Computed values

1. amorphous In-Ga-Zn-O (In:Ga:Zn = 1:1:4), Zn atom (neighbours O at 1.87, 1.88, 2.07 and 2.21 Å; nearest metal Zn at 2.88 Å; 2.3 Å from the defect) at an O vacancy (charge +2; the missing O was bonded to 1 Ga and 3 Zn; nearest metals Zn at 1.8 Å, Zn at 2.3 Å, Zn at 2.3 Å, Ga at 2.3 Å and Ga at 3.2 Å): HSE06 ΔSCF on r2SCAN geometries (remark: not checked against measurements; a learned potential made the glass; includes a lasting rearrangement of the glass; without the cell's charged background, about 0.2 eV higher per unit of positive charge) Zn 2p binding energy relative to the average for zinc in the defect-free film -0.16 eV
2. isolated system of one neutral beryllium atom and one neutral argon atom, lowest electronic state found, relative to the separate atoms: scalar-relativistic PBE0 (remark: not checked against measurements) interaction energy at a separation of 0.3 Å 808.4 eV, interaction energy at a separation of 0.35 Å 567.5 eV, interaction energy at a separation of 0.4 Å 408.8 eV, interaction energy at a separation of 0.45 Å 302.6 eV, interaction energy at a separation of 0.5 Å 230.5 eV, interaction energy at a separation of 0.6 Å 145.2 eV
3. clean (110) facet of Mo, CF3COOH adsorbed, 1.12 nm² cell: RPBE//r2SCAN+rVV10 (remark: not checked against measurements) adsorption energy for molecular (undissociated) adsorption, negative if favourable -0.84 eV
4. methylated amorphous SiO2 (a model of SiOCH), with 2.8 Si-CH3 and 1.4 OH per nm², inhibitor layer of bis(dimethylamino)dimethylsilane (bound by SiMe2(NMe2)2 + H* → SiC4H12N* + C2H7N), 1.45 nm² cell: ωB97M-V//r2SCAN+rVV10 (remark: r2SCAN+rVV10 missed its lab check on layers' densities and losses; another form might fill its gaps; one patch of a glass that a learned potential made; the slab may have a lower form) reaction energy per added molecule from 0 to 0.7 per nm² -1.17 eV, reaction energy per added molecule from 0.7 to 1.4 per nm² 0.11 eV
5. Al (aluminum) [Fm-3m, cubic], pair of nitrogen and oxygen interstitials, 108-site supercell, 2.75 Å apart, sharing 1 host neighbour, N beside 4 Al, O beside 4 Al: r2SCAN change in total relaxation volume on association of the two defects -0.5 Å3, maximum host-atom displacement 0.22 angstrom, QTAIM atomic charge q(N) -2.46 e, shortest nitrogen-aluminum distance 1.84 angstrom, QTAIM atomic charge q(O) -1.85 e, shortest oxygen-aluminum distance 1.85 angstrom
6. 4H-SiC [P63mc], P on Si's site next to a vacancy of C, 4H polytype, charge +1, on the C site with 4 Si at 1.88 to 1.90 Å and the Si site with 4 C at 1.89 to 1.90 Å, atom: Si with 3 C at 1.86 to 1.88 Å, 1.9 Å from the defect: r2SCAN ΔSCF (remark: such values missed their lab check; the frozen core may make Si's shifts 10 to 20% too large) Si 2p core-level shift relative to the same site in the perfect crystal 0.26 eV, Si 2p binding energy minus its site-averaged value in the defect-free lattice 0.24 eV, initial-state term of ΔE_B(Si 2p) (defective minus perfect crystal, same site) 0.91 eV, final-state term of the Si 2p CLS (referenced to the equivalent site in the defect-free bulk) -0.65 eV
7. interstitially dissolved oxygen at the asymmetric 22° boundary between (10 -9 -1 7) and (5 -11 6 7) facing planes in hcp ruthenium, site ranked 85 of 136 from the most stable by a learned potential, 0.84 solute atoms per nm²: r2SCAN minimum O-Ru internuclear distance 2.01 angstrom, oxygen solute charge by Bader partitioning -0.97 e, Voronoi volume of the O solute 11.5 Å3
8. polar orthorhombic Hf0.5Zr0.5O2 (space group Pca2_1) with 12.5% of the cations replaced by Y and 6.25% by W, stress-free, one quasi-random Hf13Zr13Y4W2O64 cell: r2SCAN+rVV10 effective coordination number (ECN) of W 5.5, mean interatomic distance from W to its bonded neighbors 1.930 angstrom, effective coordination number (ECN) of O 3.2, mean interatomic distance from O to its bonded neighbors 2.122 angstrom
9. perovskite SrTiO3 supercell of 8 formula units with 1 Ti replaced by Mg and another 2 by Nb, lowest arrangement found, stress-free, space group P1, pseudocubic axes a ≤ b ≤ c, single domain at 0 K and fixed strain: LDA (remark: the same calculation in r2SCAN+rVV10 missed its lab check; functionals disagree over twofold along one direction; the cell is polar, so this may be a frozen ferroelectric's response; omits the quantum motion that keeps real SrTiO3 non-polar) minimum eigenvalue of the total (electronic + ionic) dielectric tensor 68.7, intermediate principal value of the static permittivity tensor 298, static dielectric constant ε_s (largest principal component) 327
10. CH3NC(CH3)NCH2 adsorbed on the Al/Ni termination of NiAl(110): rev-vdW-DF2 (remark: this method missed its lab check on binding energies) Gibbs adsorption energy within the harmonic approximation at 200 °C and 10 Pa -0.90 eV, Gibbs adsorption energy within the harmonic approximation at 300 °C and 10 Pa -0.60 eV, Gibbs adsorption energy within the harmonic approximation at 400 °C and 10 Pa -0.30 eV
11. isolated W adatom on Ta(110) under 1.5% biaxial compressive strain: transition-state theory on RPBE with r2SCAN+rVV10's prefactor (remark: not checked against measurements) hop frequency per pathway in the easiest direction at 25 °C 1.7 s⁻¹, hop frequency per pathway in the easiest direction at 100 °C 460 s⁻¹, hop frequency per pathway in the easiest direction at 250 °C 270000 s⁻¹, hop frequency per pathway in the easiest direction at 400 °C 9.4e+06 s⁻¹
12. the gas-phase reaction ZnMe(OiPr) → ZnMe(OH) + propene: transition-state theory on ωB97M(2)//PBE0-D3(BJ) (remark: not checked against measurements) log10[k∞(200 °C)/s⁻¹] -14.5, log10[k∞(300 °C)/s⁻¹] -9.5, log10[k∞(400 °C)/s⁻¹] -6.0
13. F⁺ fragment ion production via e⁻ + LaOF → LaO + F⁺ + 2e⁻ in the gas phase: B2GP-PLYP-D3(BJ)//ωB97X-D3(BJ) (remark: not checked against measurements) thermodynamic energy threshold E_thr at 0 K 23.40 eV
14. amorphous Ga2O3, H atom (neighbours Ga at 1.65 Å (which has 5 O), Ga at 1.81 Å (3 O); nearest O at 2.45 and 2.54 Å) at an O vacancy holding one H (charge 0; as H on metal; the missing O was bonded to 3 Ga; nearest metals Ga at 1.7 Å, Ga at 1.8 Å, Ga at 1.9 Å, Ga at 3.3 Å and Ga at 3.3 Å): r2SCAN (remark: not checked against measurements; a learned potential made the glass; this form is never the stable one in HSE06) isotropic part of the ¹H hyperfine tensor 103 MHz, weakest principal hyperfine coupling to the hydrogen-1 nucleus 94.0 MHz, intermediate-magnitude principal value of the ¹H hyperfine tensor 98.0 MHz, ¹H hyperfine coupling tensor principal component (largest in magnitude) 116 MHz
15. single Mg atom on free-standing graphene with a mono-H-terminated divacancy (4 rim atoms, one H each): rev-vdW-DF2 on r2SCAN+rVV10 geometries (remark: the same calculation in r2SCAN+rVV10 missed its lab check) depth of the deepest binding site below the free-atom energy (positive if bound) 0.19 eV, penetration transition-state energy vs. free atom 1.55 eV, relative energy of the deepest site (zero: adatom on pristine sheet) -0.03 eV, saddle-point energy for permeation through the sheet, relative to an adatom on the pristine sheet 1.70 eV
16. the aqueous cleavage of the In-As bond of InCl2(H2O)-AsH2 (a cluster model of InAs) by HCl, 3 further explicit waters, etchant at 1 mol/L, its parts already together, a path on which the metal first binds the new group: ωB97M-V/SMD//B3LYP-D4 (remark: this method missed its lab check; in ωB97M-V/SMD it lies below a neighboring minimum, so is no barrier from that side; the vibrations don't confirm a saddle; includes the metal's uptake of water; the metal may hold too few waters) Gibbs free energy of TS3 (In-As bond cleavage) relative to the separated reactants at 25 °C -5.9 kJ mol⁻¹
17. bond scission of adsorbed CH2NH2 that gives CH2* and NH2* on the Al-terminated (110) surface of Al3Ti: optB88-vdW//rev-vdW-DF2 (remark: not checked against measurements) reaction energy at infinite separation of the adsorbed species -0.82 eV
18. reactant complex of the gas-phase ligand exchange Ir(acac)(CO)2 + Al(CH3)2Cl → IrCl(CO)2 + Al(acac)(CH3)2, singlet; acac: acetylacetonate: r2SCAN-D4//ωB97X-D3(BJ) (remark: not checked against measurements) enthalpy at 298 K with respect to the infinitely separated reactants -58.6 kJ mol⁻¹
19. fluorine replacing one tantalum atom 3.3 Å below the nitrogen-terminated (10-11) face of ε-phase TaN, F relaxes off the site: BEEF-vdW on rescaled rev-vdW-DF2 geometries (remark: the same calculation in rev-vdW-DF2 missed its lab check on pure metals) F_Ta defect formation energy with chemical potentials fixed by gas-phase HF minus ½ H2 for F and the elemental solid for Ta 4.18 eV
20. amorphous In-Ga mixed oxide with a molar In-to-Ga ratio of 3:1, O atom (bonded to 3 In and 1 Ga; 2.68 Å from the defect) at interstitial H (charge +1; as a hydroxyl; nearest metals In at 2.4 Å, Ga at 2.7 Å, In at 2.7 Å, In at 2.8 Å and In at 2.9 Å): HSE06 on r2SCAN geometries (remark: such values missed their lab check; a learned potential made the glass) ¹⁷O quadrupole coupling C_Q (eQV_zz/h) -2.42 MHz
21. RhSi [Pnma], B trapped at a vacancy of Rh, B next to 3 Si and 2 Rh, including the vacancy's formation, B taken from B2H6 with release of H2, removed Rh referred to the pure element: PBEsol on rescaled r2SCAN geometries (remark: not checked against measurements) E_sol (no ZPE) 3.79 eV, energy of dissolution (r2SCAN ZPVE included) 3.45 eV
22. an O vacancy near the interface of amorphous HfO2 on amorphous SiO2, 1.2 Å into the amorphous HfO2 from interface 1, total charge +2, reaction: H in the O vacancy + H on a nearby anion → the vacancy + H2: HSE06 (remark: one path at one site in one model; an end point may not be fully relaxed; may include a change elsewhere in the stack; not checked against measurements) E_a,rev 0.89 eV
23. low-density a-InGaZnO4 model with ρ = 5.24 g·cm⁻³, Zn atom (bonded to 4 O; 2.40 Å from the defect) at an O vacancy (charge +2; the missing O was bonded to 1 In, 1 Ga and 1 Zn; nearest metals In at 2.3 Å, Zn at 2.4 Å, Ga at 2.8 Å, In at 3.1 Å and Ga at 3.4 Å): HSE06 on r2SCAN geometries (remark: such values missed their lab check; a learned potential made the glass) C_Q(⁶⁷Zn) 40.9 MHz
24. amorphous In-Ga-Zn-O (In:Ga:Zn = 2:1:1), O atom (bonded to 1 Ga and 2 Zn at 1.81 to 1.98 Å), defect-free, quenched sample 3: HSE06 on r2SCAN geometries (remark: such values missed their lab check; a learned potential made the glass; the sign means little, as η is near 1) ¹⁷O quadrupole coupling C_Q (eQV_zz/h) 4.41 MHz